First-principles data

r2SCAN+rVV10 with HSE06 band edges predicts that monoclinic HfS3(001) contacted by cubic Nb3Sn(110) (remark: this method failed a lab check: a barrier's change between two metals on one substrate) has an electron barrier of 0.102 eV and a hole barrier of 1.84 eV.
r2SCAN+rVV10 with HSE06 band edges predicts that P63/mmc Ti2AlN(0001) on F-43m AlAs(111)A (remark: this method failed a lab check: a barrier's change between two metals on one substrate) has an electron barrier of 0.767 eV and a hole barrier of 1.21 eV.
r2SCAN+rVV10 with HSE06 band edges gives rhombohedral MoS2(0001) contacted by cubic Ba3SnO(110) (remark: this method failed a lab check: a barrier's change between two metals on one substrate) an electron barrier of 0.338 eV and a hole barrier of 1.07 eV.
r2SCAN with HSE06 band edges predicts that a NbGe2 contact to SiGe(110) has an electron barrier of 0.657 eV and a hole barrier of 0.377 eV.
r2SCAN with HSE06 band edges predicts that a Hf2Si contact to Si(100) has an electron barrier of 0.323 eV and a hole barrier of 0.796 eV.
r2SCAN+rVV10 with HSE06 band edges predicts that Pm-3m NdZn(110) on F-43m CdS(110) (remark: this method failed a lab check: a barrier's change between two metals on one substrate; 4f levels left out) has an electron barrier of -0.0669 eV and a hole barrier of 2.18 eV.
r2SCAN+rVV10 with HSE06 band edges gives Fm-3m Co(111) on Fm-3m Rb2TeCl6(111) (remark: this method failed a lab check: a barrier's change between two metals on one substrate) an electron barrier of 1.37 eV and a hole barrier of 1.70 eV.
r2SCAN+rVV10 with HSE06 band edges predicts that Fm-3m NbC(100) on Pm-3m RbGeI3(100) (remark: this method failed a lab check: a barrier's change between two metals on one substrate) has an electron barrier of 0.796 eV and a hole barrier of -0.438 eV.
r2SCAN with HSE06 band edges predicts that a ZrN contact to InGaAs2(001) (remark: this method failed a lab check: a barrier's change between two contacts on one III–V crystal; this method failed a lab check: a barrier's change between two nitrides or other such compounds on Si or Ge) has an electron barrier of -0.101 eV and a hole barrier of 0.620 eV.
r2SCAN+rVV10 with HSE06 band edges gives HfSe2 monolayer on a Ti2CCl2 electrode (remark: this method failed a lab check: a barrier's change between two contacts, against spectra) an electron barrier of 0.245 eV and a hole barrier of 0.891 eV.
r2SCAN+rVV10 with HSE06 band edges gives rhombohedral BaTiF6(10-10) contacted by tetragonal ZrSiSe(001) (remark: this method failed a lab check: a barrier's change between two metals on one substrate) an electron barrier of 0.719 eV and a hole barrier of 5.92 eV.
r2SCAN+rVV10 with HSE06 band edges gives tetragonal Cu2CdSnS4(001) contacted by C49 ZrSi2(010) (remark: this method failed a lab check: a barrier's change between two metals on one substrate) an electron barrier of 0.347 eV and a hole barrier of 0.723 eV.
r2SCAN+rVV10 with HSE06 band edges gives cubic RbMnF3(110) contacted by cubic NiAl(110) (remark: this method failed a lab check: a barrier's change between two metals on one substrate) an electron barrier of 2.46 eV and a hole barrier of 3.03 eV.
r2SCAN with HSE06 band edges gives CoAl on Si(001) (remark: this method failed a lab check: a barrier's change between two nitrides or other such compounds on Si or Ge) an electron barrier of 0.595 eV and a hole barrier of 0.524 eV.
r2SCAN+rVV10 with HSE06 band edges predicts that Hf-terminated orthorhombic perovskite-structured SrHfO3(101) with a CuZn(110) overlayer has an electron barrier of 2.73 eV.
r2SCAN with HSE06 band edges predicts that a Ca contact to InAlAs2(001) (remark: this method failed a lab check: a barrier's change between two contacts on one III–V crystal; this method failed a lab check: a barrier's change between two nitrides or other such compounds on Si or Ge) has an electron barrier of 0.0906 eV and a hole barrier of 1.27 eV.